{"compound": "B2 TlMg", "space_group": "Pm-3m", "method": "PBEsol, quasi-harmonic to first order", "average linear thermal expansion coefficient at 300 K (PBEsol) [ppm/K]": 30.0, "average Grüneisen parameter at 300 K (PBEsol)": 2.02}
{"compound": "Tl4Te3", "space_group": "I-43d", "method": "PBEsol, quasi-harmonic to first order", "average linear thermal expansion coefficient at 300 K (PBEsol) [ppm/K]": 28.6, "average Grüneisen parameter at 300 K (PBEsol)": 2.22, "PBEsol thermal pressure coefficient at 300 K [MPa/K]": 2.99}
{"compound": "Mo2NiAl2B2", "space_group": "Cmmm", "method": "PBEsol, quasi-harmonic to first order", "average linear thermal expansion coefficient at 300 K (PBEsol) [ppm/K]": 8.0, "PBEsol mean coefficient of linear thermal expansion (CLTE) between 300 and 1000 K [ppm/K]": 9.2, "average Grüneisen parameter at 300 K (PBEsol)": 1.75, "PBEsol thermal pressure coefficient at 300 K [MPa/K]": 5.13}
{"compound": "SnPtPa", "space_group": "F-43m", "method": "PBEsol, quasi-harmonic to first order", "average linear thermal expansion coefficient at 300 K (PBEsol) [ppm/K]": 7.6, "PBEsol mean coefficient of linear thermal expansion (CLTE) between 300 and 1000 K [ppm/K]": 8.0, "average Grüneisen parameter at 300 K (PBEsol)": 1.72, "PBEsol thermal pressure coefficient at 300 K [MPa/K]": 3.01}